First-principles data

Ag2ZnAl [Pmm2] | r2SCAN | crystal density 7.97 g/cc | energy relative to the most stable decomposition products 26 meV per atom | cohesive energy (E_coh) 2.72 eV per atom | total density of states (TDOS) at EF 0.27 per eV per atom
Ti3Co4Cu [R-3m] | revTPSS | crystal density 7.57 g/cc | total density of states (TDOS) at EF 0.45 per eV per atom
Sc2TeS2 [Immm] | r2SCAN+rVV10 | crystal density 3.77 g/cc | energy relative to the most stable decomposition products 25 meV per atom | cohesive energy (E_coh) 5.35 eV per atom
Ni6SiP [P21/m], no spin | r2SCAN | crystal density 8.04 g/cc | cohesive energy (E_coh) 4.85 eV per atom | total density of states (TDOS) at EF 0.585 per eV per atom
Sr2FeTaO6 [P21/c] | r2SCAN+U | crystal density 6.73 g/cc | energy relative to the most stable decomposition products -48 meV per atom
La4Sn2O [I4/mmm] | r2SCAN | crystal density 6.39 g/cc | energy relative to the most stable decomposition products 34 meV per atom | cohesive energy (E_coh) 5.06 eV per atom | total density of states (TDOS) at EF 0.47 per eV per atom
Ti3Pd2 [I4/mmm] | r2SCAN | crystal density 7.50 g/cc | energy relative to the most stable decomposition products 15 meV per atom | cohesive energy (E_coh) 4.93 eV per atom | total density of states (TDOS) at EF 0.75 per eV per atom
Zr4CN [Imma] | PBEsol | crystal density 6.61 g/cc | energy relative to the most stable decomposition products 37 meV per atom | total density of states (TDOS) at EF 0.65 per eV per atom
defect chalcopyrite HgGa2Te4 [I-4] | r2SCAN | crystal density 6.17 g/cc | energy relative to the most stable decomposition products -20 meV per atom | cohesive energy (E_coh) 2.55 eV per atom [measured: density = 6.481 g/cm³ (tetragonal defect chalcopyrite type, X-ray density)]
SrGeOSe2 [P212121] | r2SCAN+rVV10 | crystal density 4.61 g/cc | energy relative to the most stable decomposition products -28 meV per atom | cohesive energy (E_coh) 4.51 eV per atom [measured: density = 4.6 g/cm³ (orthorhombic, calculated from X-ray cell)]
Hf6Sn2O [P4/mnc] | r2SCAN | crystal density 12.65 g/cc | energy relative to the most stable decomposition products 153 meV per atom | cohesive energy (E_coh) 6.03 eV per atom | total density of states (TDOS) at EF 0.52 per eV per atom
Ti2ZnAl [P4/mmm] | r2SCAN | crystal density 4.93 g/cc | energy relative to the most stable decomposition products 0 meV per atom | cohesive energy (E_coh) 3.96 eV per atom | total density of states (TDOS) at EF 0.45 per eV per atom
TlBr2 [Pnna] | optB86b-vdW | crystal density 5.66 g/cc | energy relative to the most stable decomposition products -7 meV per atom
NbFeGe [P-62m] | r2SCAN+rVV10 | crystal density 8.44 g/cc | energy relative to the most stable decomposition products 16 meV per atom | cohesive energy (E_coh) 5.62 eV per atom | total density of states (TDOS) at EF 0.51 per eV per atom
MgCr2B6 [Immm] | r2SCAN | crystal density 3.99 g/cc | cohesive energy (E_coh) 5.33 eV per atom | total density of states (TDOS) at EF 0.37 per eV per atom
CsLaS2 [R-3m] | r2SCAN | crystal density 4.24 g/cc | energy relative to the most stable decomposition products -142 meV per atom | cohesive energy (E_coh) 4.81 eV per atom